Formula	Space group	System	Method	Result	observed
BeBrCl	C2/m, no. 12	-	r²SCAN+rVV10	density 2.86 g/cm³; energy above competing phases 11 meV/atom; cohesive energy 3.64 eV/atom	-
Ga3Ca4Te	Cmcm, no. 63	-	DFT (PBE)	density 3.64 g/cm³; energy above competing phases 30 meV/atom; cohesive energy 2.98 eV/atom; states at Fermi level 0.50 per eV per atom	-
K3Be4P5O18	P21212, no. 18	-	r²SCAN+rVV10	density 2.41 g/cm³; energy above competing phases 35 meV/atom; cohesive energy 5.57 eV/atom	-
HBO2	P21	-	DFT (PBEsol)	density 2.66 g/cm³	HBO2 (cubic, P-43n): density = 2.487 g/cm³ (single crystal)
layered perovskite Nb2Sr2O7	Cmc21, no. 36	-	DFT-LDA	density 5.38 g/cm³	density = 5.1 g/cm³ (X-ray density)
Ta2SrCl12	I-42d, no. 122	spin polarisation off	r²SCAN+rVV10	density 3.07 g/cm³; cohesive energy 4.16 eV/atom	-
K2ZnSe2O6	R-3m, no. 166	-	r²SCAN+rVV10	density 4.12 g/cm³; energy above competing phases -24 meV/atom; cohesive energy 3.86 eV/atom	-
WVCsO6	Ima2, no. 46	-	DFT (r2SCAN)	density 5.80 g/cm³; energy above competing phases 0 meV/atom; cohesive energy 5.85 eV/atom	-
Cd6Au7Ta3	P4/mmm, no. 123	-	DFT-LDA	density 15.36 g/cm³; states at Fermi level 0.36 per eV per atom	-
TaI2OF5	Cm, no. 8	-	rev-vdW-DF2	density 4.57 g/cm³; energy above competing phases 113 meV/atom	-
FeCa2N2	C2/m, no. 12	-	DFT (r2SCAN)	density 3.49 g/cm³; energy above competing phases -27 meV/atom; cohesive energy 4.58 eV/atom	-
Tl2CdPtPd2	Cmmm, no. 65	-	DFT (r2SCAN)	density 12.09 g/cm³; cohesive energy 3.45 eV/atom; states at Fermi level 0.33 per eV per atom	-
WO2Cl2	Fmm2, no. 42	-	r²SCAN+rVV10	density 4.62 g/cm³; energy above competing phases -17 meV/atom; cohesive energy 5.16 eV/atom	WO2Cl2 (phase not stated): density = 4.67 g/cm³
In4GeO4	I-4	-	DFT (r2SCAN)	density 5.61 g/cm³; energy above competing phases 260 meV/atom; cohesive energy 3.87 eV/atom	-
Sr3GeN	Cmcm	-	r²SCAN+rVV10	density 4.35 g/cm³; energy above competing phases 77 meV/atom; cohesive energy 3.60 eV/atom; states at Fermi level 0.21 per eV per atom	-
Cs2AgRhF6	Fm-3m	-	r²SCAN+rVV10	density 5.81 g/cm³; energy above competing phases -49 meV/atom; cohesive energy 3.90 eV/atom	-